crystal & system & functional & remark & result \\
\hline
adsorbed SiH2CH3 on Ni(111) & - & rev-vdW-DF2 & - & net Bader charge of the adsorbate 0.34 e; work function change upon adsorption at one adsorbate per 0.85 nm² -0.81 eV; upper end of the adsorbate's harmonic vibrational spectrum 3034 1/cm \\
HCOOH adsorbed on Ru(0001) precovered with 5.9 CO per nm² & 1.02 nm² cell & rev-vdW-DF2 & - & net Bader charge of the adsorbate 0.06 e; work function change upon adsorption, ΔΦ -0.66 eV; upper end of the adsorbate's harmonic vibrational spectrum 3097 1/cm \\
RhCl(PF3) on Cl/Rh(111) at an Cl precoverage of 6.0 atoms/nm² & in-plane cell area 1.01 nm² & rev-vdW-DF2 & the layer rearranges into a higher form than its reference, and a lower one may exist; an adsorbed state may be short-lived & net Bader charge of the adsorbate -0.14 e; work function change upon adsorption, ΔΦ 0.41 eV; upper end of the adsorbate's harmonic vibrational spectrum 794 1/cm \\
SiClF2 adsorbed on the (110) facet of Mo5Si3 with Si as the terminating layer & - & rev-vdW-DF2 & - & net Bader charge of the adsorbate -0.38 e; work function change upon adsorption at one adsorbate per 1.01 nm² 0.47 eV; upper end of the adsorbate's harmonic vibrational spectrum 838 1/cm \\
adsorbed CCHCHCHCCHC on Ir(111) & - & rev-vdW-DF2 & - & net Bader charge of the adsorbate -0.85 e; work function change upon adsorption at one adsorbate per 1.03 nm² -1.14 eV; upper end of the adsorbate's harmonic vibrational spectrum 3078 1/cm \\
Co(CH3C(O)CHC(CH2)O)(acac)2 adsorbed on Co/Si-terminated CoSi(100) & acac: acetylacetonate & rev-vdW-DF2 & - & net Bader charge of the adsorbate -2.00 e; work function change upon adsorption at one adsorbate per 1.56 nm² -0.89 eV; upper end of the adsorbate's harmonic vibrational spectrum 3086 1/cm \\
CHCHCH adsorbed on Si-terminated TiSi2(111) (Strukturbericht C54) & - & rev-vdW-DF2 & - & net Bader charge of the adsorbate -1.86 e; work function change upon adsorption at one adsorbate per 1.36 nm² -0.18 eV; upper end of the adsorbate's harmonic vibrational spectrum 3040 1/cm \\
Si2Cl6/Cl/Si0.5Ge0.5(100)-(2×1) with 1 ML Cl, i.e. one Cl per surface dimer atom & molecularly adsorbed at 0.82 per nm² & r2SCAN+rVV10 & one random arrangement of the alloy & net Bader charge of the adsorbate 0.00 e; VL shift upon adsorption 0.06 eV \\
SiH4 adsorbed on amorphous SiO2 with 4.1 F per nm² & coverage 0.69 per nm², intact & r2SCAN+rVV10 & one small patch, and a learned potential made the glass; the surface is metastable, as it has a lower form & net Bader charge of the adsorbate 0.02 e; VL shift upon adsorption -0.02 eV \\
Al/Sc-terminated Al3Sc(111) with adsorbed CH3CH2CH2C & - & rev-vdW-DF2 & - & net Bader charge of the adsorbate -1.81 e; work function change upon adsorption at one adsorbate per 1.16 nm² -0.19 eV; upper end of the adsorbate's harmonic vibrational spectrum 3010 1/cm \\
iPrOH adsorbed on Ge(100)-(2×1), with one Cl on each dimer atom & molecularly adsorbed at 0.78 per nm² & r2SCAN+rVV10 & - & net Bader charge of the adsorbate -0.01 e; VL shift upon adsorption -0.47 eV \\
HfCp(NMe2)3 adsorbed on bare rutile TiO2(110) & molecularly adsorbed at 0.87 per nm² & r2SCAN+rVV10 & at best metastable, as a reacted form is lower in r2SCAN+rVV10 & net Bader charge of the adsorbate 0.22 e; VL shift upon adsorption -1.55 eV \\